DFT results

With PBEsol ΔSCF on r2SCAN+rVV10 geometries, we obtain for a C atom (bonded to H and 2 C; one of 3 alike) of intact adsorbed pyridine on bare monoclinic HfO2(-111) (coverage 0.76 per nm²) (remark: not checked against measurements) a C 1s core-level shift with respect to C with H and 2 C neighbors in free pyridine, mean over 3 such atoms of 0.03 eV.